First-principles data

compound & case & functional & remark & result \\
\hline
heterobilayer with WS$_{2}$ on top of polar CuInP$_{2}$S$_{6}$ & (2×2)/(1×1) heterostructure, polar layer lattice-matched by strain and polarized away from the WS$_{2}$ on its Cu-free face & optB86b-vdW & not checked against measurements; this method probably binds layers somewhat too strongly & interlayer E$_{bind}$ 19.34 meV/Å^2 \\
5-layer stack of BN in Ab Ca Ab Ba Ab stacking & registry given bottom first, anions in caps & optB86b-vdW & not checked against measurements; this method probably binds layers somewhat too strongly & interlayer binding energy per van der Waals gap 25.45 meV/Å^2 \\
ZrSSe/SnSe$_{2}$ van der Waals bilayer sliding from AbC AcB to AbC BaC stacking, upper ZrSSe layer with S facing SnSe$_{2}$, Se facing vacuum and Zr in between & stacking order: bottom → top, anions: uppercase, in-plane lattices: strained to match & DFT (LDA) & not checked against measurements; the LDA lacks long-range dispersion & work of separation of the AbC BaC stacked bilayer 12.07 meV/Å^2 \\
5-layer stack of InSe in AbbA BccB AbbA BccB CaaC stacking & registry given bottom first, anions in caps & r2SCAN+rVV10 & not checked against measurements & interlayer binding energy per van der Waals gap 14.89 meV/Å^2; electrostatic potential difference (vacuum above minus vacuum below) -1.3 mV; 2D electric polarization along the upward surface normal -0.012 pC/m \\
a stack of α-In2Se3 (fourfold side down), α-In2Se3 (fourfold side down) and α-In2Se3 (fourfold side up) (bottom to top) in AbBcA CbBaC AcBbA stacking & sites lettered from the bottom, anions in capitals & rev-vdW-DF2 & not checked against measurements; rough, as the gap is nearly or fully closed; sensitive to the choice of valence shells & interlayer binding energy per van der Waals gap 16.80 meV/Å^2 \\
4L GaS (AbbA/BccB/CbbC/BccB) & registry given bottom first, anions in caps & optB86b-vdW & not checked against measurements; this method probably binds layers somewhat too strongly & interlayer binding energy per van der Waals gap 19.19 meV/Å^2 \\
parallel bilayer of Bi2SeTe2 sliding from AbCaB CaBcA to AbCaB AbCaB stacking & registry given bottom first, anions in caps & rev-vdW-DF2 & not checked against measurements; sensitive to the choice of valence shells & interlayer binding energy (in AbCaB CaBcA stacking) 20.61 meV/Å²; sliding barrier (out of AbCaB CaBcA stacking) 48.24 meV per unit cell; sliding barrier per area (out of AbCaB CaBcA stacking) 3.020 meV/Å²; sliding barrier (out of AbCaB AbCaB stacking) 14.91 meV per unit cell; peak interlayer shear stress (out of AbCaB CaBcA stacking) 577 MPa \\
4-layer stack of H-MoTe2 in AbA BcB CaC AbA stacking & registry given bottom first, anions in caps & optB86b-vdW & not checked against measurements; sensitive to the choice of valence shells & interlayer binding energy per van der Waals gap 24.89 meV/Å^2 \\